First-principles data

GaScCa (P4/nmm)
functional: r2SCAN
resistivity times mean free path along worst axis: 450 ×10⁻¹⁶ Ω m²

Cr3B2 (P4/mbm)
functional: r2SCAN
resistivity times mean free path along worst axis: 16.6 ×10⁻¹⁶ Ω m²
spin polarisation of current: -27 %